Q: What does r2SCAN give for ZrN [Fm3̄m] (under [111] uniaxial compressive stress)?
A: The minimum phonon frequency over q-points commensurate with a small supercell at a compressive strain of 18% (excluding acoustic modes at Γ, imaginary given as negative) is 3.07 THz.

Q: What does r2SCAN give for PtAl2 [Fm-3m] (fluorite-type structure, in uniaxial strain normal to (100), lateral lattice held) (remark: past the first instability in r2SCAN)?
A: The lowest phonon frequency at 27% tensile strain (small-supercell wavevectors, translational modes excluded, negative if imaginary) is -1.34 THz, the lowest phonon frequency at 30% tensile strain (small-supercell wavevectors, translational modes excluded, negative if imaginary) is -2.38 THz, the lowest phonon frequency at 33% tensile strain (small-supercell wavevectors, translational modes excluded, negative if imaginary) is -3.06 THz and the lowest phonon frequency at 36% tensile strain (small-supercell wavevectors, translational modes excluded, negative if imaginary) is -3.58 THz.

Q: What does r2SCAN give for Ru [Fm-3m] (in shear on (111) along [11-2], other stresses relaxed)?
A: The min. phonon freq. (7% shear strain, small-supercell q-points, excl. Γ acoustic modes, imaginary if < 0) is 2.27 THz.

Q: What does r2SCAN give for Al3Sc [Pm-3m] (L12 structure, in shear on (110) along [1-10], other stresses relaxed)?
A: The min. phonon freq. (17.5% shear strain, small-supercell q-points, excl. Γ acoustic modes, imaginary if < 0) is 1.78 THz.